DFT results

With PBE+D3(BJ), we obtain for ordered W0.25Mo0.75S2 in Pm (remark: doubtful) a mean electron mass of 0.61 electron masses.
With DFT (PBE), we obtain for ScAlO3 in R3c a lowest optical phonon at the zone centre (negative if imaginary) of 227.7 cm⁻¹.